DFT results

At the HISS + transition-state theory with a kT/h prefactor level, an As atom with a dangling bond and two back bonds to Ga near the boundary between Al2O3 and As-terminated (001) GaAs (0.7 Å into the GaAs from interface 1, the upper As-terminated (001) face of GaAs against Al2O3, total charge 0, reaction: As-H → bare As + H on a nearby anion) (remark: one path at one site in one model; the atom ends bonded to another, not bare; not checked against measurements) shows a log10 of the reverse-reaction rate per second with zero-point vibrational energy correction, 125 °C of 10.0 and a log10 of the reverse-reaction rate per second with zero-point vibrational energy correction, 400 °C of 11.4.